Calculated properties

Formula & Space group & Case & Functional & Remark & Atomic volume [A^3/atom] \\
\hline
rhombohedral InGa$_{4}$Sb$_{5}$ & R3m & under 6 GPa pressure & hybrid DFT (HSE06) & - & 27.4 \\
orthorhombic InAl$_{4}$As$_{3}$Sb$_{2}$ & Imm2 & - & DFT-PBEsol & - & 26.4 \\
ZrNiGe half-Heusler & - & +3% isotropic strain within the (001) plane & DFT (r2SCAN) & - & 17.4 \\
tetragonal Nb$_{2}$VZn & P4/mmm & - & DFT-PBEsol & - & 15.4 \\
tetragonal SrCaRu$_{2}$SiGe & P4mm & - & vdW-DF3-opt2 & - & 21.1 \\
hexagonal Mg$_{3}$PtGa$_{3}$Ge$_{2}$ & P-62m & - & r²SCAN-L & - & 17.6 \\
rhombohedral Au$_{2}$CuSn & R3m & - & TM & - & 18.3 \\
tetragonal K$_{2}$AgSbO$_{4}$ & I-4 & +2% isotropic strain within the (001) plane & DFT-PBEsol & - & 18.3 \\
monoclinic KRbAuBr$_{3}$F & Pm & - & hybrid DFT (HSE06) & - & 31.3 \\
orthorhombic GeSn$_{3}$O$_{8}$ & Pmmm & - & DFT-PBEsol & - & 11.5 \\
Sr6AuN & C2/m & - & DFT (LDA) & - & 34.6 \\
Ga3BP4 & R3m & -2% uniaxial strain along [0001] & GFN1-xTB (tight binding) & - & 19.8 \\
hexagonal Mn$_{3}$N & P6$_{3}$22 & - & MACE-MPA-0 (machine-learned potential) & not the ground state & 9.8 \\
RbAuS2 & Pmmm & - & PET-OMat-S (machine-learned potential) & - & 29.5 \\
rhombohedral B$_{7}$P$_{2}$Bi$_{3}$Sb$_{2}$ & R3m & - & DFT (r2SCAN) & - & 17.3 \\
cubic Zr$_{6}$InSi & Pm-3 & - & DFT-PBEsol & - & 20.5 \\